Formula  Space group  Case  Theory  Remark  Surface energy [J/m2]
BaPd4Cd  Cmmm  (010) surface  r2SCAN  -  1.11
Lu2PoO2  I4/mmm  (001) surface, another cut  r2SCAN+rVV10  may be polar  1.52
CsZr2Ga2Te2  I4/mmm, tetragonal  (001)-oriented surface  r2SCAN+rVV10  -  0.36
Au2ZrCl6  I4/m, tetragonal  (001)-oriented surface  r2SCAN+rVV10  -  0.11
Tl2Ta2O7  Fd-3m, cubic  (210)-oriented surface  r2SCAN  -  0.97
HfPt2  Pnma, orthorhombic  (101)-oriented surface  r2SCAN  -  1.87
Th2Mo  I4/mcm, tetragonal  (312)-oriented surface  r2SCAN+rVV10  -  1.34
LaAuGe  P63mc  (0001) surface  PBE  -  1.11
SrBeO2  I-42d  (100) surface, another cut  r2SCAN  perhaps lowered by a distortion  0.45
SrMo2N3  R3m  (10-11) surface  r2SCAN+rVV10  -  1.43
ordered Ba0.25Ca0.75Au  P4/mmm, tetragonal  (110)-oriented surface  PBE  -  0.52
Chevrel-phase TlMo6S8  -  (01-12)-oriented surface  r2SCAN  -  0.42
InPS4  C2/m  (111) surface  r2SCAN+rVV10  -  0.22
AcNiGe2  I41/amd, tetragonal  (112)-oriented surface, without spin polarization  r2SCAN  -  1.06
Cs2YbI2Br2  I4/mmm, tetragonal  (110)-oriented surface  r2SCAN+rVV10  may be polar  0.40
La4C2F5  Immm, orthorhombic  (001)-oriented surface  r2SCAN+rVV10  -  0.60